Relaxed structures from a DFT study of Si on P's site at the In core of the 30° Shockley partial in InP (F-43m)

They can include metastable forms and reference structures, such as a clean host or a free molecule. Learned potentials proposed many of the starting structures, and made any amorphous part.

The defect in the dipole's cell (In288P287Si, charge -1), relaxed in r2SCAN:
576
Lattice="22.3452 -20.4671 0.9988 21.172 20.4671 -0.9253 0 0 16.707" pbc="T T T"
P 13.006 9.789 -0.405
In 27.552 7.215 -0.253
P 27.513 9.773 -0.255
In 15.436 10.632 -0.275
In 29.907 10.642 -0.339
P 17.896 6.386 -0.227
P 25.143 6.372 -0.194
In 20.314 7.228 -0.191
P 20.284 9.783 -0.206
In 22.697 10.63 -0.201
P 15.465 13.187 -0.249
P 22.697 13.186 -0.162
In 25.102 14.036 -0.197
In 17.883 14.052 -0.172
In 25.222 3.815 -0.132
P 17.956 16.607 -0.079
P 25.129 16.591 -0.113
In 20.376 17.474 -0.055
In 15.859 0.443 0.034
In 22.94 0.413 0.025
P 13.522 -0.479 0.14
In 28.001 -2.98 0.237
In 13.548 -3.035 0.294
P 30.517 -7.243 0.391
P 32.966 -3.777 0.361
In 11.175 -6.569 0.485
In 32.936 -6.335 0.482
P 11.226 -4.051 0.495
P 8.736 -7.282 0.621
In 6.344 -3.005 0.74
In 35.41 -2.902 0.83
P 6.396 -0.441 0.874
In 4.06 0.469 0.995
P 42.961 -0.436 1.1
Si 35.565 -0.386 1.249
In 40.551 0.414 1.168
P 4.408 3.004 1.247
In 6.858 3.834 1.306
P 6.922 6.389 1.422
In 35.935 3.862 1.523
P 9.977 -0.637 1.632
P 35.968 6.428 1.562
In 9.359 7.208 1.618
P 11.893 2.922 1.718
P 33.509 3.155 1.718
In 31.149 7.284 1.707
P 31.129 9.834 1.732
In 11.795 10.677 1.665
In 14.303 3.828 1.844
P 14.245 6.383 1.764
P 28.764 6.383 1.83
P 16.655 9.783 1.825
In 26.312 10.625 1.84
In 28.834 3.819 1.894
P 21.525 6.376 1.904
In 16.671 7.228 1.852
In 23.938 7.222 1.895
P 23.903 9.779 1.883
In 19.073 10.637 1.881
P 19.089 13.194 1.918
P 26.304 13.182 1.876
In 21.502 14.048 1.936
P 31.213 -0.451 2.006
P 19.184 2.975 1.954
P 26.43 2.968 1.96
In 21.598 3.821 1.97
P 21.564 16.605 2.028
In 23.972 17.47 2.001
P 24.174 -0.442 2.11
In 12.245 0.412 2.143
In 19.346 0.426 2.134
In 26.579 0.412 2.075
P 16.945 -0.427 2.185
P 19.528 -17.485 2.299
In 21.928 -16.624 2.252
P 22.006 -14.062 2.337
In 24.419 -13.212 2.342
In 21.994 -6.392 2.339
P 21.927 -3.837 2.262
In 17.101 -2.98 2.299
In 24.343 -2.993 2.27
In 33.477 0.655 2.267
In 17.195 -13.196 2.401
P 24.444 -10.652 2.373
P 17.201 -10.637 2.428
In 19.608 -9.794 2.377
In 26.864 -9.807 2.417
P 19.582 -7.237 2.358
P 26.853 -7.249 2.385
In 14.751 -6.405 2.448
P 14.707 -3.847 2.409
P 29.233 -3.839 2.357
In 31.661 -2.944 2.378
In 29.277 -6.393 2.459
In 9.962 -3.102 2.478
P 31.727 -10.687 2.562
In 12.374 -9.821 2.568
P 12.355 -7.268 2.61
P 34.165 -7.222 2.598
In 7.531 -6.436 2.718
In 36.605 -6.402 2.836
P 7.559 -3.883 2.777
In 7.827 0.431 2.804
P 36.66 -3.862 2.909
In 39.091 -3 3.021
P 2.977 -0.438 3.102
In 0.583 0.433 3.161
P 39.386 -0.456 3.256
In 36.962 0.348 3.294
P 8.137 2.93 3.378
P 37.109 2.952 3.584
In 10.593 3.727 3.745
P 10.585 6.31 3.729
In 34.775 7.266 3.664
In 32.38 3.999 3.829
P 32.34 6.531 3.807
In 13.002 7.215 3.835
P 13.007 9.785 3.773
In 29.925 10.657 3.832
In 27.559 7.233 3.919
P 27.524 9.791 3.919
In 15.435 10.632 3.907
P 15.461 13.187 3.936
P 15.527 2.971 3.97
P 30.034 2.97 3.975
In 17.955 3.817 4.027
In 25.221 3.82 4.04
P 17.889 6.372 3.952
P 25.152 6.378 3.98
In 20.309 7.223 3.987
P 20.287 9.78 3.969
In 22.7 10.634 3.975
P 22.714 13.193 4.012
In 17.879 14.045 4.012
In 25.123 14.051 3.978
In 30.109 0.388 4.136
P 22.816 2.97 4.065
P 17.945 16.6 4.112
P 25.191 16.614 4.06
In 20.361 17.466 4.127
P 27.715 -0.452 4.21
P 20.581 -0.438 4.207
In 15.66 0.426 4.236
In 22.976 0.418 4.189
P 23.132 -17.474 4.337
In 25.549 -16.612 4.342
In 20.72 -2.99 4.346
In 18.311 -16.629 4.398
P 25.63 -14.055 4.435
In 20.795 -13.209 4.43
P 23.206 -7.243 4.436
In 18.377 -6.394 4.45
P 18.317 -3.84 4.38
P 25.562 -3.847 4.378
In 27.984 -2.993 4.418
P 13.221 -0.435 4.369
P 18.391 -14.062 4.475
In 28.053 -13.207 4.501
P 20.813 -10.647 4.463
P 28.092 -10.645 4.517
In 16 -9.799 4.527
In 23.226 -9.8 4.457
P 15.974 -7.246 4.52
In 25.626 -6.401 4.462
P 32.994 -3.719 4.535
In 13.475 -2.986 4.476
P 13.601 -10.654 4.623
In 30.521 -9.79 4.628
P 30.536 -7.219 4.566
In 11.113 -6.36 4.671
In 32.957 -6.298 4.652
P 11.057 -3.767 4.689
P 8.731 -7.255 4.797
In 6.432 -2.998 4.907
In 35.472 -2.946 4.998
P 6.743 -0.439 4.997
In 4.296 0.429 5.135
In 33.583 0.661 5.071
P 42.896 -0.443 5.299
In 40.501 0.425 5.373
P 4.448 2.984 5.412
P 35.837 -0.453 5.473
In 6.884 3.819 5.463
P 6.935 6.381 5.584
In 35.957 3.896 5.671
P 35.976 6.449 5.744
In 9.365 7.211 5.785
In 11.797 10.683 5.837
P 11.842 2.887 5.925
P 33.571 3.105 5.873
P 14.231 6.359 5.945
In 31.137 7.305 5.91
P 31.124 9.849 5.918
In 14.274 3.796 6.033
In 28.815 3.83 6.038
P 28.755 6.392 6.005
In 16.66 7.214 6.028
P 16.653 9.771 6
In 26.311 10.619 6.016
P 19.192 2.974 6.127
P 26.416 2.97 6.137
In 21.605 3.82 6.145
P 21.527 6.375 6.079
In 23.94 7.219 6.068
P 23.902 9.776 6.059
In 19.072 10.627 6.056
P 19.097 13.184 6.092
P 26.298 13.174 6.059
In 21.509 14.045 6.107
P 31.475 -0.372 6.197
P 21.576 16.602 6.193
In 23.983 17.478 6.158
P 16.968 -0.436 6.281
P 24.138 -0.447 6.307
In 19.363 0.424 6.268
In 26.529 0.414 6.282
In 21.921 -16.617 6.431
P 21.923 -3.84 6.449
P 19.518 -17.48 6.476
P 22.001 -14.057 6.514
In 24.413 -13.199 6.52
P 24.447 -10.641 6.548
P 19.58 -7.236 6.543
In 21.992 -6.395 6.521
P 14.708 -3.856 6.535
P 29.261 -3.813 6.528
In 17.101 -2.989 6.455
In 24.338 -2.996 6.452
In 17.205 -13.191 6.574
P 17.202 -10.633 6.613
In 19.609 -9.793 6.557
In 26.869 -9.795 6.596
P 26.867 -7.235 6.561
In 14.756 -6.412 6.606
In 29.293 -6.374 6.634
In 31.686 -2.895 6.561
In 12.103 0.404 6.565
P 31.731 -10.683 6.735
In 12.374 -9.825 6.703
P 12.358 -7.274 6.699
P 34.162 -7.213 6.772
In 7.525 -6.451 6.906
In 9.925 -3.101 6.917
In 36.598 -6.393 7.014
P 7.527 -3.903 6.998
P 36.646 -3.839 7.116
In 39.084 -2.987 7.204
P 3.017 -0.428 7.191
In 7.683 0.449 7.231
In 0.62 0.436 7.279
P 39.307 -0.436 7.46
In 36.902 0.452 7.586
P 8.093 2.968 7.58
P 9.934 -0.628 7.743
P 37.099 3.01 7.761
In 34.759 7.281 7.841
In 10.562 3.748 7.941
P 10.577 6.326 7.907
P 13.007 9.792 7.946
In 32.372 3.902 7.957
P 32.35 6.46 7.967
In 12.998 7.222 8.01
In 29.906 10.645 8.018
P 15.556 2.975 8.142
P 30.001 3.001 8.136
P 17.898 6.384 8.127
In 27.549 7.217 8.102
P 20.286 9.781 8.148
P 27.511 9.775 8.1
In 15.437 10.634 8.077
P 15.468 13.192 8.101
In 30.178 0.449 8.219
P 22.811 2.967 8.247
In 17.971 3.834 8.198
In 25.219 3.817 8.223
P 25.141 6.373 8.161
In 20.316 7.227 8.163
In 22.699 10.628 8.152
P 22.7 13.184 8.192
In 17.891 14.046 8.181
In 25.105 14.035 8.157
P 25.131 16.59 8.241
P 17.967 16.602 8.274
In 20.388 17.47 8.297
P 20.531 -0.433 8.395
P 27.779 -0.434 8.351
In 15.86 0.442 8.387
In 22.937 0.413 8.382
P 23.144 -17.474 8.503
In 25.562 -16.613 8.5
In 20.701 -2.986 8.524
P 13.523 -0.479 8.493
In 18.329 -16.624 8.581
P 25.634 -14.056 8.6
In 20.797 -13.207 8.61
P 20.818 -10.647 8.641
In 23.231 -9.798 8.636
P 23.215 -7.24 8.612
In 18.361 -6.39 8.629
In 25.635 -6.394 8.637
P 18.293 -3.833 8.56
P 25.577 -3.837 8.552
In 13.547 -3.035 8.647
In 28 -2.979 8.587
P 18.392 -14.059 8.654
In 28.061 -13.219 8.668
P 28.093 -10.654 8.691
In 15.983 -9.796 8.705
P 15.953 -7.237 8.701
P 30.531 -7.225 8.744
P 32.975 -3.737 8.718
P 13.572 -10.626 8.802
In 30.52 -9.797 8.804
In 11.175 -6.568 8.838
In 32.953 -6.314 8.834
P 11.226 -4.051 8.848
P 8.735 -7.28 8.977
In 6.346 -3.005 9.093
In 35.42 -2.921 9.193
P 6.399 -0.442 9.228
In 4.066 0.471 9.349
P 42.971 -0.439 9.452
In 40.571 0.422 9.514
P 35.612 -0.39 9.619
P 4.412 3.006 9.6
In 6.861 3.836 9.659
P 6.924 6.392 9.775
In 35.929 3.883 9.871
P 35.967 6.439 9.912
P 9.979 -0.637 9.986
In 9.361 7.21 9.97
In 11.797 10.678 10.017
P 11.893 2.922 10.071
P 33.522 3.129 10.05
P 14.246 6.383 10.116
In 31.146 7.284 10.062
P 31.128 9.833 10.088
In 14.303 3.827 10.197
In 28.832 3.821 10.248
P 28.761 6.384 10.185
In 16.672 7.227 10.204
In 23.937 7.223 10.249
P 16.657 9.782 10.174
P 23.903 9.779 10.239
In 19.075 10.635 10.234
In 26.311 10.626 10.195
P 26.305 13.183 10.231
P 31.262 -0.454 10.342
P 19.183 2.974 10.308
P 26.428 2.969 10.315
In 21.597 3.822 10.324
P 21.524 6.376 10.259
P 19.092 13.192 10.274
In 21.505 14.046 10.29
In 26.578 0.414 10.433
P 21.566 16.603 10.384
In 23.975 17.469 10.355
P 16.944 -0.427 10.539
P 24.174 -0.441 10.466
In 12.246 0.412 10.496
In 19.345 0.426 10.489
In 21.936 -16.62 10.604
P 21.927 -3.837 10.616
In 24.342 -2.993 10.623
P 19.533 -17.483 10.651
P 22.006 -14.061 10.69
In 24.42 -13.21 10.695
P 24.445 -10.651 10.726
In 19.608 -9.795 10.73
P 19.582 -7.238 10.712
P 26.857 -7.247 10.738
In 21.994 -6.393 10.692
P 29.234 -3.837 10.709
In 17.101 -2.981 10.653
In 31.659 -2.951 10.75
In 33.51 0.66 10.697
In 17.198 -13.196 10.752
P 17.2 -10.638 10.781
In 26.866 -9.805 10.77
In 14.75 -6.405 10.802
In 29.281 -6.393 10.813
P 14.707 -3.847 10.762
In 9.962 -3.102 10.832
P 31.729 -10.683 10.915
In 12.372 -9.818 10.921
P 12.354 -7.266 10.964
P 34.165 -7.216 10.951
In 7.531 -6.434 11.073
P 7.559 -3.882 11.132
In 36.602 -6.395 11.178
In 7.828 0.431 11.158
P 36.66 -3.84 11.263
In 39.106 -3.005 11.37
P 2.981 -0.439 11.454
In 0.591 0.435 11.513
P 39.381 -0.457 11.584
In 36.984 0.368 11.676
P 8.137 2.931 11.731
P 37.101 2.958 11.922
In 34.772 7.27 12.018
In 10.593 3.727 12.098
P 10.585 6.309 12.081
P 13.007 9.784 12.124
In 32.388 3.978 12.173
P 32.344 6.511 12.153
In 13.002 7.215 12.186
In 29.924 10.658 12.187
P 15.526 2.971 12.323
P 30.038 2.964 12.325
P 17.888 6.373 12.305
P 25.151 6.379 12.335
In 20.308 7.224 12.342
In 27.557 7.234 12.274
P 20.286 9.781 12.325
P 27.523 9.792 12.274
In 15.434 10.633 12.252
In 22.7 10.634 12.33
P 15.458 13.189 12.275
In 25.122 14.052 12.333
P 22.815 2.97 12.419
In 17.954 3.817 12.381
In 25.22 3.821 12.395
P 22.714 13.194 12.368
In 17.878 14.047 12.363
P 25.19 16.614 12.416
In 22.974 0.418 12.543
In 30.135 0.382 12.477
P 17.939 16.603 12.469
In 20.358 17.465 12.48
P 27.736 -0.451 12.557
P 20.579 -0.438 12.561
In 15.659 0.426 12.59
P 23.135 -17.473 12.69
In 18.317 -16.632 12.75
In 25.552 -16.611 12.695
P 18.317 -3.84 12.733
P 25.562 -3.846 12.73
In 20.72 -2.99 12.7
P 13.22 -0.435 12.723
P 18.388 -14.065 12.828
P 25.63 -14.054 12.788
In 20.794 -13.211 12.784
P 20.811 -10.649 12.816
In 23.225 -9.801 12.81
P 23.206 -7.243 12.789
In 18.377 -6.395 12.803
In 25.627 -6.401 12.815
In 13.475 -2.986 12.83
In 27.985 -2.994 12.773
In 28.054 -13.207 12.855
P 28.092 -10.646 12.87
In 16 -9.8 12.88
P 15.974 -7.247 12.873
P 30.535 -7.221 12.921
P 32.995 -3.729 12.896
P 13.599 -10.652 12.975
In 30.52 -9.792 12.983
In 11.113 -6.359 13.026
In 32.958 -6.308 13.013
P 11.057 -3.766 13.043
P 8.731 -7.254 13.151
In 6.432 -2.997 13.262
In 35.471 -2.965 13.372
P 6.742 -0.438 13.351
In 4.294 0.428 13.491
In 33.62 0.64 13.496
P 42.892 -0.443 13.64
In 40.498 0.426 13.724
P 35.879 -0.473 13.804
P 4.447 2.982 13.767
In 6.883 3.817 13.817
P 6.933 6.378 13.938
In 35.961 3.898 14.033
P 35.974 6.451 14.092
In 9.364 7.207 14.139
P 33.574 3.098 14.228
In 11.795 10.673 14.191
P 11.841 2.887 14.279
P 14.23 6.36 14.299
In 31.14 7.297 14.257
P 16.649 9.775 14.35
P 31.126 9.843 14.267
In 14.274 3.797 14.386
In 28.82 3.827 14.391
P 21.527 6.376 14.434
P 28.757 6.389 14.356
In 16.658 7.217 14.38
In 23.939 7.22 14.423
P 23.902 9.776 14.414
In 19.069 10.63 14.41
In 26.31 10.62 14.371
P 19.092 13.187 14.446
P 26.297 13.175 14.413
P 31.484 -0.39 14.548
P 19.191 2.974 14.481
P 26.419 2.969 14.487
In 21.604 3.821 14.499
In 21.504 14.047 14.461
P 21.571 16.605 14.548
In 23.979 17.478 14.512
P 16.967 -0.436 14.635
In 19.362 0.425 14.622
In 26.536 0.413 14.628
P 24.144 -0.446 14.655
P 19.518 -17.478 14.829
In 21.921 -16.617 14.782
P 21.924 -3.839 14.802
In 17.101 -2.989 14.809
In 24.339 -2.996 14.806
P 22.001 -14.057 14.867
In 17.205 -13.191 14.93
In 24.413 -13.2 14.873
P 24.445 -10.642 14.901
In 19.61 -9.793 14.911
In 26.867 -9.797 14.95
P 19.58 -7.236 14.896
P 26.864 -7.237 14.914
In 21.992 -6.394 14.874
P 14.708 -3.856 14.888
P 29.257 -3.817 14.881
In 31.689 -2.92 14.934
In 12.102 0.404 14.918
P 17.202 -10.633 14.965
In 14.757 -6.413 14.959
In 29.29 -6.378 14.99
P 31.728 -10.689 15.089
In 12.374 -9.827 15.058
P 12.358 -7.276 15.053
P 34.159 -7.227 15.129
In 7.525 -6.45 15.261
In 9.925 -3.101 15.271
In 36.598 -6.41 15.362
P 7.527 -3.903 15.353
P 36.641 -3.872 15.474
P 3.008 -0.427 15.543
In 39.064 -2.98 15.561
In 0.607 0.434 15.632
In 7.682 0.448 15.585
P 39.309 -0.429 15.798
P 8.091 2.967 15.934
In 36.899 0.458 15.972
P 9.933 -0.628 16.097
P 37.117 3.029 16.103
In 34.764 7.276 16.2
In 10.561 3.747 16.295
In 32.377 3.903 16.322
P 10.575 6.323 16.261
P 32.352 6.461 16.316
In 12.997 7.22 16.365
P 15.556 2.976 16.496
P 30.005 2.998 16.487
In 30.18 0.446 16.573
P 22.812 2.966 16.599
In 17.97 3.836 16.552
P 20.533 -0.433 16.747
P 27.779 -0.435 16.696
P 23.138 -17.476 16.856
In 18.334 -16.607 16.936
In 25.557 -16.617 16.854
P 18.293 -3.832 16.913
P 25.577 -3.837 16.906
In 20.702 -2.985 16.877
P 25.63 -14.06 16.953
P 18.399 -14.046 17.009
In 20.802 -13.2 16.965
In 28.057 -13.225 17.021
P 28.086 -10.662 17.044
P 20.821 -10.641 16.994
In 23.233 -9.795 16.99
P 23.215 -7.238 16.966
In 18.362 -6.39 16.982
In 25.634 -6.393 16.991
In 15.984 -9.796 17.059
P 15.954 -7.237 17.054
P 13.574 -10.629 17.155
In 30.511 -9.809 17.158
